Formula & Case & Functional & Remark & Result \\
\hline
Sn substituting for Cu at the Σ5 (310)[001] symmetric tilt grain boundary in θ-CuAl2 & one solute atom per 0.91 nm² & r2SCAN meta-GGA & not checked against measurements & solute segregation energy to the energetically preferred site from a substitutional site in bulk CuAl$_{2}$ (negative if bound) -0.34 eV \\
W_Cu at the θ-CuAl$_{2}$(001)/TiN(001) CSL interface with Al termination of the θ-CuAl$_{2}$ & Cu replaced by a solute atom 2.2 Å from the interface, coverage one solute per 0.72 nm², 1 and 4 surface cells matched, relative rotation 0°, TiN strained 0.3% and 0.3% & r2SCAN meta-GGA & not checked against measurements; an idealized interface, with no sites tried inside the TiN & E$_{seg}$ vs. substitutional solute in bulk CuAl$_{2}$ (E$_{seg}$ < 0: segregation favored) -0.90 eV \\
θ-CuAl$_{2}$(001)/WC-type TaN(0001) coincidence interface with Al and Ta terminations respectively, Si on an Al site & solute occupying the most open Al site, one per 1.08 nm², surface cells matched 3:15, rotated by 15°, TaN strained 0.1% and -3.7% & r2SCAN meta-GGA & not checked against measurements; an idealized interface, with no sites tried inside the TaN & E$_{seg}$ vs. substitutional solute in bulk CuAl$_{2}$ (E$_{seg}$ < 0: segregation favored) -0.11 eV \\